First-principles data

At the r²SCAN+rVV10//rev-vdW-DF2 level, the reaction SiHCH2CHCH2* → CH2CHCH2* + SiH* on Si-terminated IrSi(011) (axes b < a < c) (remark: not checked against measurements) shows a reaction energy (each species adsorbed separately) of 0.19 eV. According to r²SCAN+rVV10, SiH2Br2/hydroxylated α-Al2O3(0001), bridging OH density 15.3 nm⁻² (associative (non-dissociative) adsorption at 0.73 nm⁻²) (remark: not checked against measurements) has an adsorption energy (negative if bound) of -0.70 eV. According to r²SCAN, antipolar orthorhombic (Pbca) HfO2 with Gd on 6.25% of the cation sites, Ce on 3.12% of the cation sites and compensating vacancies on 1.56% of the O sites (stress-free, one quasi-random Hf29Gd2CeO63 cell) (remark: not checked against measurements) has a shortest edge of the pseudocubic cell of 5.051 Å, a middle edge of the pseudocubic cell of 5.117 Å and a longest edge of the pseudocubic cell of 5.255 Å. At the ωB97M(2) with measured sublimation enthalpies and rev-vdW-DF2's formation energy of the solid level, the reaction 4 Ru(tmm)(CO)3(g) + 95/3 Al(CH3)3(g) + 16/3 H2(g) → Ru4Al13(s) + 56/3 AlH(CH3)2(g) + 8 C2H2(g) + 12 CO(g) + 173/3 CH3(g) (tmm: trimethylenemethane) (remark: the same calculation in ωB97M-V missed its lab check) shows a reaction enthalpy at 298 K of 124.32 eV. At the r²SCAN ΔSCF level, Ga on Si's site next to P on Si's site in α-quartz SiO2 (space group P3221) (charge 0, atom: P with 4 O at 1.49 to 1.55 Å, part of the defect) (remark: such values missed their lab check, which had only other elements) shows a core-level P 2p binding-energy shift (relative to P on Si's site at charge +1) of -1.43 eV, an initial-state part of the P 2p shift (relative to P on Si's site at charge +1) of -1.40 eV and a final-state (screening) part of the P 2p shift (relative to P on Si's site at charge +1) of -0.03 eV. At the r²SCAN+rVV10 level, the 2×1-reconstructed Si0.5Ge0.5(100) surface, one H per dimer atom, after 6.5 H per square nanometre are replaced by Cl (surface unit cell of 1.23 nm²) (remark: from a provisional projection; one random arrangement of the alloy) shows a mean ICOHP of the intact back bonds to Ge, Si before the modification (surface Ge bonded to 1 Cl of the added atoms) of -5.16 eV and a mean ICOHP of the intact back bonds to Ge, Si after the modification (surface Ge bonded to 1 Cl of the added atoms) of -5.08 eV. At the RPBE level, a single Cu adatom at a close-packed step on Cu(100) with Ag in every other edge site (remark: the same calculation in r2SCAN+rVV10 missed its lab check on metal adatoms; the adatom is metastable, as it's lower once it enters or rearranges the surface; the added element's arrangement is assumed) shows an adsorption energy at the step's foot, from the free atom (negative if bound) of -2.853 eV. At the r²SCAN level, an H atom (neighbours Zn at 1.63 Å (which has 3 O), Ga at 1.77 Å (5 O); nearest O at 2.52 and 2.61 Å) at an O vacancy holding one H (charge -1; as H on metal; the missing O was bonded to 1 In, 1 Ga and 2 Zn; nearest metals Ga at 1.5 Å, Zn at 1.9 Å, Zn at 2.6 Å, In at 2.7 Å and Ga at 3.6 Å) in amorphous indium gallium zinc oxide with an atomic ratio of In:Ga:Zn = 1:3:2 (remark: such values missed their lab check, which had only other elements; a learned potential made the glass; it may ionize in a larger cell; metals trap two of the electrons, and in HSE06 such forms are almost never as stable as charge +1) shows a quadrupole coupling C_Q of ²H of 0.069 MHz and a field-gradient asymmetry η of 0.27. According to HSE, wurtzite AlN with Zn on 6.25% of the cation sites and Mo on 2.08% of the cation sites (stress-free, one quasi-random Al44Zn3MoN48 cell) has a static permittivity perpendicular to c (at fixed strain) of 8.31 and a static permittivity along c (at fixed strain) of 10.30. At the rev-vdW-DF2//r²SCAN+rVV10 level, the etch step *ZrF4 + *O + HF(g) + H2O(g) → *ZrF4-F + *O-H + H2O(g) (HF splitting its H-F bond over ZrF4 and O, with H2O as the proton's relay) on fluorinated monoclinic ZrO2(-111), with 18.0 F per nm² (at a site with one Zr that starts bonded to O at 1.97, O at 1.99, O at 2.24, F at 2.02, F at 2.07, F at 2.16 and F at 2.36 Å, 1.33 nm² cell) (remark: not checked against measurements; an adsorbed atom ends beneath the surface; other bonds change too; the surface is metastable, as it has a lower form) shows a reaction energy (from the separated reactants to the separated products, at the best site found) of 0.15 eV. According to HISS, O-site N in amorphous In-Ga mixed oxide ([In]:[Ga] = 1:2) (O site whose first shell was Ga (1.93, 1.95, 1.97 Å) and In (2.15 Å), electron chemical potential at the CBM, atomic chemical potentials set by ½N2 and ½O2) (remark: a learned potential made the glass; not checked against measurements, and a related check on crystals missed; a single hole may be bound too weakly; one site in one model; may include the glass's own relaxation; includes a lasting rearrangement of the glass) has a formation energy (charge 0) of 4.88 eV. According to optB88-vdW//r²SCAN+rVV10, the reaction Ru(EtCp)2 → C14H17Ru* + H* (by C-H scission; Ru(EtCp)2 = bis(ethylcyclopentadienyl)ruthenium) at a full inhibitor layer of hexamethyldisilazane (bound by SiMe3(NHSiMe3) → Si2C6H18N* + ½ H2; 1.9 per nm²), less one molecule per cell, on clean (0001) surface of ruthenium (1.57 nm² surface unit cell) (remark: not checked against measurements; other bonds change too) has a reaction energy (from the separated reactants to the adsorbed products) of -1.48 eV.